r²SCAN shifted to the HSE06 gap gives Sr₃CrN₄ in Pnma, #62 a calculated E_onset − Eg of 0.23 eV, a direct optical absorption onset E_onset at 10 μm⁻¹ of 3.17 eV, a direct absorption coefficient at 589 nm of 0.00 per μm and an ideal solar cell efficiency η (thickness L = 0.5 μm, direct absorption) of 5.4 %.